Rb7H5Se (space group Cmcm) | r2SCAN+rVV10 | energy separation between the two highest valence bands 0.00 eV
WAlGe (space group Fdd2) | r2SCAN meta-GGA | shear modulus G 109 GPa | E 275 GPa | ν 0.26 | D_calc 10.5 g/cc | bulk modulus under hydrostatic loading 187 GPa | universal anisotropy 0.51
Ti4N3S (space group P63/mmc) | r2SCAN meta-GGA | free-carrier plasma frequency 3.68 eV | rms electron group velocity at EF 3.76 ×10⁵ m/s | ρ·λ 14.6 ×10⁻¹⁶ Ω m² | smallest principal plasma frequency 2.91 eV | largest intraband plasma frequency 4.00 eV | figure of merit ρλ along the optimal transport axis 12.5 ×10⁻¹⁶ Ω m²
Pt4CuZn5 (space group P4/mmm) | r2SCAN meta-GGA | volume 13.8 Å³ per atom
KGdGe2O6 (space group C2/c) | r2SCAN shifted to the HSE06 gap | n(589 nm) at 14° from c 1.73 | refractive index for 589 nm light polarised parallel to the b-axis 1.77 | n (λ = 589 nm, E at 28° to a) 1.77
C10H10F6O (space group P-1) | r2SCAN+rVV10 shifted to the HSE06 gap | n(0) 1.56 | ε∞ 2.45 | refractive index at 589 nm 1.58 | long-wavelength birefringence 0.117 | Δn at 589 nm 0.126 | Abbe value 54
YMg4Ni2 (space group P42/mnm) | r2SCAN meta-GGA | Bader partial charge averaged over Y sites 1.56 e | Bader partial charge averaged over Mg sites 1.35 e | Bader partial charge averaged over Ni sites -3.48 e
Y3Pd2In2 (space group Cmmm) | r2SCAN meta-GGA | shear modulus G 31.2 GPa | E 82.1 GPa | ν 0.32 | D_calc 7.08 g/cc | bulk modulus under hydrostatic loading 73.7 GPa | universal anisotropy 1.3
C4H8Br4Si (space group P-421c) | r2SCAN+rVV10 shifted to the HSE06 gap | no(589 nm) 1.77 | RI at 589 nm (along c) 1.76
Mg2CuSi2 (space group C2/m) | r2SCAN meta-GGA | DOS at the Fermi level 0.23 per eV per atom
Pd5InAs (space group P4/mmm) | r2SCAN meta-GGA | Bader partial charge averaged over Pd sites -0.20 e | Bader partial charge averaged over In sites 0.84 e | Bader partial charge averaged over As sites 0.16 e
MnO2 (space group R-3m) | r2SCAN+U+rVV10 | effective hole mass parallel to the ab plane 2.8 m₀ | hole effective mass along c 18 m₀
C6H20Cl2N4O4S (space group C2/c) | r2SCAN+rVV10 | valence-band hole effective mass at an angle of 16° to c 44 m₀
LaMg3As3 (space group P63/mmc) | r2SCAN+rVV10 | VBM-referenced center of mass of the occupied As 4p partial DOS -1.73 eV
FrBiMnCl6 (space group P312) | r2SCAN+U+rVV10 shifted to the HSE06 gap | direct absorption onset at α = 1 μm⁻¹ 4.84 eV | calculated E_onset − Eg 0.08 eV | direct absorption onset at α = 10 μm⁻¹ 5.27 eV | direct absorption coefficient at 589 nm 0.00 per μm | ideal PCE at 0.5 μm absorber thickness (direct transitions only) 0.0 %
Rb3PrAc2Se6 (space group C2/m) | r2SCAN+rVV10 | me* 0.58 m₀
FeSeCl7 (space group P1) | r2SCAN+U+rVV10 | single-crystal elastic constant C45 0.2 GPa | single-crystal elastic constant C46 -0.6 GPa | single-crystal elastic constant C56 0.0 GPa
Bi4SeS2 (space group R-3m) | r2SCAN+rVV10 | interband ε2 at 3 eV 26 | interband ε2 at 5 eV 5.5
LiGaCr4Se8 (space group F-43m) | r2SCAN meta-GGA | Pugh's ratio B/G 2.08 | longitudinal sound velocity 4.57 km/s | shear wave velocity 2.47 km/s | average sound velocity 2.76 km/s | θ_Debye 297 K | κph,min 0.69 W m⁻¹ K⁻¹
Sr5Si2P6 (space group Pbam) | r2SCAN+rVV10 | mean atoms-in-molecules (AIM) basin volume for Sr 19.0 Å^3 | mean atoms-in-molecules (AIM) basin volume for Si 12.3 Å^3 | mean atoms-in-molecules (AIM) basin volume for P 33.6 Å^3
β-AuCd | r2SCAN meta-GGA | Re(ε) at 633 nm -21 | ε2 at 633 nm 21
Ru2MnGe (space group Fm-3m) | r2SCAN meta-GGA | small-sphere absorption in water over the 400–700 nm range 9.2 μm²/μm³ | small-sphere absorption in water over the 700–1350 nm range 4.2 μm²/μm³
NaSnVCl6 (space group P-31c) | r2SCAN+U+rVV10 | VBM-referenced center of mass of the occupied Cl 3p partial DOS -2.74 eV
RbTl5Cl6 (space group C2/m) | r2SCAN+rVV10 | hole effective mass along [10−1] 0.64 m₀ | hole effective mass along [101] 0.74 m₀ | hole effective mass along the b axis 1.3 m₀